At the HSE06 level, Sn on Hf's site next to W on Hf's site in monoclinic HfO2 [P21/c] shows a pairing energy (positive = bound) for Fermi level at the host's own trapped hole's level of 0.19 eV, a pairing energy (positive = bound) for E_F at midgap of 0.19 eV and a pairing energy (positive = bound) for neutral pair from neutral constituents of 0.05 eV.